* oxygen vacancy with 2 neighboring O replaced by 2 N near the interface between amorphous SiO2 and amorphous InGaZnO4 (model 2), 1.3 Å into the a-InGaZnO4 from interface 2: TASK (remark: one site in one model; a metastable level in HSE06; the glass itself may hold the carrier; a nearby site is lower; a lower state of another sort isn't counted; the defect moves or rebonds away from this site; includes a wider rearrangement of the stack; the same calculation in HSE06 missed its lab check) transition level above valence band of amorphous InGaZnO4 (+3/+2) 1.98 eV
* V_O with 2 Al replacing 2 adjacent Hf near the a-HfO2/a-InGaZnO4 interface, 0.0 Å into the a-HfO2 from interface 1: HSE06 (remark: one site in one model; a metastable level; the glass itself may hold the carrier; the defect moves or rebonds away from this site; includes a wider rearrangement of the stack; an unsure charge correction; this method missed its lab check) transition level above valence band of amorphous InGaZnO4 (+1/0) 0.67 eV